Calculated properties

compound & case & functional & remark & principal ¹¹B hyperfine value (smallest in size) [MHz] & principal ¹¹B hyperfine value (middle in size) [MHz] & principal ¹¹B hyperfine value (largest in size) [MHz] & core-polarization part of the isotropic ¹¹B hyperfine coupling [MHz] \\
\hline
c-BN & B on the N site, charge +1, spin 1/2, about Cs symmetry, nucleus: B with 3 B at 1.60 to 1.73 Å, part of the defect and with the most spin & hybrid DFT (HSE06) & the ground state is unsure; in a test radical the isotropic part was over 25% off the all-electron value & -33.7 & -35.6 & 76.6 & -47.2 \\